First-principles data

Compound, Space group, Case, Functional, Remark, Result
Rh(acac)3 adsorbed on Rh(100), -, acac: acetylacetonate, optB88-vdW//rev-vdW-DF2, the same calculation in rev-vdW-DF2 missed its lab check, "ΔE_ads (negative for stable adsorption) -2.92 eV; ΔE_form (ref. Rh(s), CH4(g), H2O(g), H2(g)) 13.21 eV"
Mo, Im-3m, "free-standing 1.18 nm thick (111) film, 13 atomic layers, with 5.8 N atoms/nm² adsorbed in an ordered layer on the top face, 300 K, current along [10-1]", r2SCAN, not checked against measurements, ballistic conductance per width G/W at -0.2 eV relative to the Fermi level 8.22 G₀/nm; ballistic conductance per width G/W at -0.1 eV relative to the Fermi level 7.51 G₀/nm; ballistic conductance per width G/W at +0.1 eV relative to the Fermi level 5.25 G₀/nm; ballistic conductance per width G/W at +0.2 eV relative to the Fermi level 5.05 G₀/nm
PdSi, "Pnma, no. 62", "freestanding 0.86-nm-diameter nanowire oriented along the [001] direction, Pd12Si12 per period, 24 atoms in total", PBEsol on rescaled r2SCAN geometries, not checked against measurements; partly reconstructed from the ideal cut, excess energy with respect to bulk at 0 K 0.706 eV/atom; effective surface energy γ_eff at 0 K (excess energy per nominal area) 1.66 J/m^2
otherwise H-terminated 4H-SiC(0001), -, "reaction SiF4(g) → SiF3* + F* (dissociative adsorption) at two neighbouring top atoms (bare Si and bare Si), surface cell area 0.98 nm²", r2SCAN+rVV10, -, "r(Si-Si), bond formed, in the product geometry 2.41 Å; new F-Si bond length in the product 1.60 Å"
hydroxylated m-HfO2(-111) with terminal and bridging OH coverages of 2.3 and 2.3 nm⁻², -, "O atom (bonded to C) of intact adsorbed RuCpEt(CO)2, surface coverage 0.76 nm⁻²", PBEsol ΔSCF on r2SCAN+rVV10 geometries, "its lab check passed, but had no case like this", "O 1s core ionization energy (relative to the vacuum level of the surface with no adsorbate, calibrated using one experimental peak) 538.76 eV; EB(O 1s) − EB(substrate O 1s) 3.41 eV"
OsSi, "Pm-3m, no. 221", "suspended (111)-oriented film, 1.78 nm in thickness,, atomic layers: 21, termination: Si on both faces", PBEsol on rescaled r2SCAN geometries, not checked against measurements, excess energy with respect to bulk at 0 K with diamond-cubic silicon as the reference for surplus atoms 0.139 eV/atom; E_excess/A_nominal at 0 K (surplus atoms vs. diamond Si) 1.57 J/m^2
α-quartz SiO2, P3221, "Ge on Si's site next to a vacancy of O, net spin 1 μB at charge +1 and 0 μB at charge 0, in a metastable form at charge +1", r2SCAN, one charge is never the lowest (negative U), offset ΔQ of the potential energy curve minima for charge states +1 and 0 3.64 amu^½ Å; largest single-atom relaxation between charge states +1 and 0 0.41 Å
unsupported (100) nanosheet comprising 6 cationic layers of antipolar Pbca-Hf0.5Zr0.5O2, -, "Miller indices referred to a 10.0 × 5.2 × 5.1 Å cell, alternating Hf and Zr planes, 1 NH3 adsorbed per 27 Å² cell on each surface", r2SCAN+rVV10, not checked against measurements, ⟨d_bond⟩ in cation layer 1 from the surface (both faces averaged) 2.114 Å; ⟨d_bond⟩ in cation layer 2 from the surface (both faces averaged) 2.138 Å; ⟨d_bond⟩ in cation layer 3 from the surface (both faces averaged) 2.143 Å
monoclinic ZrO2, "P21/c, no. 14", "Cl(O)–v(O), charge 0, spin 1/2, on the O site with 3 Zr at a mean 2.09 Å and the O site with 3 Zr at a mean 2.09 Å, about C1 symmetry, nucleus: Zr with 7 O at 2.07 to 2.27 Å, 3.09 Å from the atom with the most spin", DD-PBE0 on HSE06 geometries, not checked against measurements, CQ(⁹¹Zr) -10.1 MHz
BN, F-43m, "Cr on B's site, charge 0, spin 3/2, about C2v symmetry, nucleus: B with 4 N at 1.53 to 1.58 Å, 2.6 Å from the atom with the most spin, mean of 2 alike", HSE06, in a test radical the isotropic part was over 25% off the all-electron value, smallest-magnitude principal value of the ¹¹B hyperfine tensor 3.92 MHz; principal ¹¹B hyperfine coupling constant with the second-largest absolute value 3.94 MHz; boron-11 HFC principal value (largest in magnitude) 7.97 MHz; core-polarization contribution to the ¹¹B isotropic hyperfine coupling constant -0.30 MHz
near-interface O interstitial in the m-HfO2(001)/a-SiO2 stack, -, "2.1 Å into the monoclinic HfO2 from interface 1, bonded to 1 O at charge +2, bonded to 1 Hf + 2 Si at charge -2, Fermi level at the VBM of monoclinic HfO2, against O2 molecules", HISS, one site in one model; includes a wider rearrangement of the stack; the defect moves or rebonds away from this site; not converged with the cell's size; not checked against measurements, defect formation energy in charge state 0 0.68 eV; defect formation energy in charge state -2 6.39 eV
InP, "F-43m, no. 216", "ordered alloy formed by replacing 1 out of every 8 In atoms with Cd, electrically neutral F-43m cell of In7CdP8, tensile test along [111], fully relaxed apart from the imposed strain", PBEsol, -, true tensile stress at 1% strain 0.83 GPa; true tensile stress at 2.5% strain 2.10 GPa; true tensile stress at 5% strain 4.29 GPa; true tensile stress at 7.5% strain 6.52 GPa; true tensile stress at 10% strain 8.68 GPa; true tensile stress at 12.5% strain 10.5 GPa
"wz-AlN:Ca,Ti with 16.7% Ca and 16.7% Ti as percentages of all cation sites", -, "Al32Ca8Ti8N48 SQS (one configuration), (0001) film strained biaxially by +1%, homogeneous +P to -P or reverse switching through the layered hexagonal structure", HSE06 on r2SCAN+rVV10 geometries, not checked against measurements, switching barrier Eb 274.5 meV per formula unit
(001) silicon with a nitrided SiO2 dielectric, -, Si atom (bonded to 4 O at 1.61 to 1.63 Å; bonded to the added O; 5.7 Å into the amorphous SiO2 from the other interface) at a Si dangling bond (backed by three O) with added OH (charge 0; 5.4 Å into the amorphous SiO2 from the interface) in a stack, PBEsol ΔSCF on HSE06 geometries, atoms' shifts narrowly missed their lab check; one small model of the interface; the frozen core made Si's shifts 12% too large in test molecules, "defect-induced shift in the Si 2p binding energy of the same atom 0.39 eV; Si 2p binding-energy shift excluding final-state screening, vs. the same atom with no defect 0.29 eV; Si 2p chemical shift due to final-state effects, relative to the same atom in the defect-free system 0.10 eV"
interstitial H in amorphous In-Ga-Zn oxide (In:Ga:Zn = 10:1:1), -, mean over samples, HSE06 (relaxed in HSE06) + transition-state theory with r2SCAN prefactors, "a learned potential made the glass; the activation energy is too high, to judge by measurements", log10 of the defect diffusion coefficient in cm²/s for charge state +1 at 100 °C -19.3; log10 of the defect diffusion coefficient in cm²/s for charge state +1 at 200 °C -15.5; log10 of the defect diffusion coefficient in cm²/s for charge state +1 at 300 °C -13.0
Mg solute diffusion along the fcc-Al Σ7 (321)/[-111] symmetric tilt GB, -, -, r2SCAN, this method missed its lab check; may depend on the cell's width, "Mg interstitial/interstitialcy migration energy, [-111] direction 0.97 eV; Mg interstitial/interstitialcy migration energy, [1-45] direction 0.97 eV"
homogeneous gas-phase protolytic reaction between InCl3 and CH3SH producing In(CH3S)Cl2 and HCl, -, -, transition-state theory with Eckart tunneling on r2SCAN-D4//ωB97X-D3(BJ), the same calculation in ωB97M-V missed its lab check on rates, log10(k∞/cm³ molecule⁻¹ s⁻¹) at 100 °C -12.2; log10(k∞/cm³ molecule⁻¹ s⁻¹) at 200 °C -12.0; log10(k∞/cm³ molecule⁻¹ s⁻¹) at 300 °C -12.2; log10(k∞/cm³ molecule⁻¹ s⁻¹) at 400 °C -12.4
Mo substituting for Ru at the Σ3 (111)[1-10] symmetric tilt grain boundary in RuAl with the CsCl structure, -, one impurity atom per 0.62 nm², RPBE, not checked against measurements, energy change on moving the solute from a substitutional site in bulk RuAl to the most stable segregation site -0.75 eV
wurtzite AlN, P63mc, "Ga on Al's site next to interstitial H, charge 0, spin 1/2, about Cs symmetry, nucleus: N with 4 Al at 1.88 to 1.90 Å, 2.32 Å from the atom with the most spin", DD-PBE0 on HSE06 geometries, this charge is never the stable one, isotropic hyperfine parameter A_iso of ¹⁴N 8.57 MHz; nitrogen-14 anisotropic hyperfine parameter (A∥ − a)/2 3.12 MHz; ¹⁴N NQCC -0.04 MHz; ∫(ρ↑ − ρ↓) dV over the atom's Voronoi cell 0.056 electrons
a-InGaO (In:Ga = 2:1), -, "O atom (neighbours Ga at 1.82 Å (which has 5 O), In at 2.08 Å (5 O), In at 2.27 Å (5 O); 3.35 Å from the defect) at an O vacancy with one H 2.7 Å away (charge 0; as H on metal; the missing O was bonded to 2 In and 2 Ga; the metals nearest to the vacant site are In at 1.9 Å, Ga at 2.1 Å, In at 2.2 Å, Ga at 2.5 Å and Ga at 3.6 Å)", r2SCAN, not checked against measurements; a learned potential made the glass; this form is never the stable one in HSE06, oxygen-17 isotropic hyperfine coupling (HFC) -31.4 MHz; ¹⁷O hyperfine coupling Axx (smallest-magnitude principal value) -24.3 MHz; ¹⁷O hyperfine principal value (intermediate in magnitude) -24.4 MHz; oxygen-17 principal hyperfine parameter A of largest magnitude -45.6 MHz
amorphous In-Ga-Zn oxide (In:Ga:Zn = 1:1:4), -, "Zn atom (bonded to 4 O; 3.96 Å from the defect) at interstitial H (charge +1; as a hydroxyl; nearest metals Zn at 2.3 Å, Ga at 2.6 Å, Ga at 2.7 Å, In at 2.9 Å and Zn at 2.9 Å)", r2SCAN, "not checked against measurements; a learned potential made the glass; without the cell's charged background, about 0.2 eV higher per unit of positive charge; with the core hole its sign may differ", "initial-state ΔBE(Zn 1s) vs. the Zn mean in the defect-free film 0.64 eV; ΔEB(Zn 1s, initial state) with respect to the same site in the defect-free cell 0.10 eV"
vitreous GeSe, -, "reaction Ge-Ge + CH3OH → Ge-OCH3 + H-Ge of one molecule with one Ge-Ge bond, one 2.55 Å bond screened for low saddle-point energy, nearest neighbours 1 Se plus 3 Ge for the attacked Ge and 3 Se plus 1 Ge for the leaving Ge, whose remaining bonds lie 110°, 110° and 127° from this one", r2SCAN+rVV10, this method missed its lab check on reaction energies; a learned potential made the glass; other bonds change too, "energy change on reaction, starting from the free gas and the gas-free glass (negative when favoured) 0.86 eV"
otherwise clean GaAs(001)-c(4×4)α, -, "reaction Cl* + H* → HCl(g) (recombinative desorption) at the two atoms of one dimer (Ga-Cl and As-H), the dimer is the middle one of its block, 1.28 nm² cell", transition-state theory on HSE06-D3(BJ)//r2SCAN+rVV10, r2SCAN+rVV10 missed its lab check on barriers, base-10 logarithm of the barrier-crossing rate constant in s⁻¹ at 400 °C 4.8; base-10 logarithm of the barrier-crossing rate constant in s⁻¹ at 550 °C 6.3; base-10 logarithm of the barrier-crossing rate constant in s⁻¹ at 700 °C 7.3
zinc blende AlN with Sr on 4.17% of the cation sites and Si on 4.17% of the cation sites, -, "stress-free, one quasi-random Al44Sr2Si2N48 cell", HSE06 on r2SCAN+rVV10 geometries, this method missed its lab check, calculated band gap (counting any defect levels) 3.0 eV